{"compound": "ScInAl2S6", "space_group": "R3", "system": "Hg substituting for Al (site 2 of 2), 25% Hg", "method": "DFT-r2SCAN", "unit-cell parameter a [angstrom]": 6.385, "unit-cell parameter c [angstrom]": 17.14, "volumetric strain based on volume per atom [%]": 3.946}
{"compound": "monoclinic SiSn", "space_group": "Pm", "method": "DFT-PBE", "ΔEf [eV/atom]": 0.17}
{"compound": "ThRhSi3", "space_group": "I4mm", "system": "neutral Th interstitial, 25-atom cell, from the pure elements", "method": "optB88-vdW", "remark": "doubtful: it includes the strain energy of another functional's geometry", "formation energy E_f [eV]": 7.52}
{"compound": "AuCu3-type In3Y", "method": "r2SCAN+rVV10", "N(E) within ~0.2 eV of EF [states/eV per atom]": 0.454}
{"compound": "D024 Ni3Ti (0001) surface", "system": "d_slab = 10.4 Å", "method": "DFT-PBE", "remark": "doubtful", "N(E) within ~0.2 eV of EF [states/eV per atom]": 0.525}
{"compound": "ReHf2S3Se3", "system": "two-dimensional (2D) nanosheet", "method": "WC", "remark": "doubtful: it includes the strain energy of another functional's geometry", "ΔE_mix vs. isostructural 2D HfSSe and 2D ReSSe [meV atom⁻¹]": -35.89}
{"compound": "tetragonal AgPdMg2", "space_group": "P4/mmm", "method": "DFT-r2SCAN", "N(E) within ~0.4 eV of EF [states/eV per atom]": 0.326}
{"compound": "Ag2CuSb", "space_group": "Pmn21", "system": "(100) surface, 9.2 Å film", "method": "PBE+D3(BJ)", "N(E) within ~0.2 eV of EF [states/eV per atom]": 0.186}
{"compound": "orthorhombic SnTiS4", "space_group": "Imma", "system": "In atom occupying a Sn lattice site (In(Sn)), site fraction 1/6", "method": "DFT-PBEsol", "substitutional energy [eV]": 0.27}
{"compound": "rhombohedral TiHfC2 (10-10) surface", "space_group": "R-3m", "system": "d_slab = 3.6 Å", "method": "PET-MAD-S 1.6 (machine-learned potential)", "surface energy per unit area [J/m²]": 3.16}
{"compound": "SnS", "space_group": "Pnma", "system": "(010) surface, 4.0 Å film", "method": "PET-OMAD-S (machine-learned potential)", "surface energy per unit area [J/m²]": 0.32}
{"compound": "trigonal W4S7Se", "space_group": "P3m1", "system": "Sb atom occupying a Se lattice site (Sb(Se)), site fraction 1/4", "method": "PBE+D3(BJ)", "remark": "doubtful: the moment doesn't fit the electron count, so bands are partly filled on this k-mesh", "total spin magnetic moment of the cell [μB]": 0.625, "maximum local spin moment [μB]": 0.071}
{"compound": "Co3Ni3Sb2", "space_group": "P4mm", "system": "Cu substituting for Ni (next to 4 Co, 4 Ni and 4 Sb), 16.7% Cu", "method": "DFT-PBE", "remark": "doubtful: the average over energy may be far from the value at the Fermi level itself, and can even change the other way", "degree of spin polarisation around EF [%]": -10.35}
{"compound": "rhombohedral AlIn3O6", "space_group": "R3", "method": "PW91", "theoretical largest Eg near the Fermi energy [eV]": 1.938, "theoretical energy of the lowest unoccupied state relative to the highest occupied state [eV]": 1.938}
{"compound": "hexagonal SnCu3 (0001) surface", "space_group": "P63/mmc", "system": "d_slab = 4.2 Å", "method": "LDA (VWN)", "remark": "doubtful: it includes the strain energy of another functional's geometry", "surface energy per unit area [J/m²]": 1.30}
{"compound": "trigonal Ti4CN3", "space_group": "P-3m1", "method": "RPBE", "N(E) within ~0.4 eV of EF [states/eV per atom]": 0.289}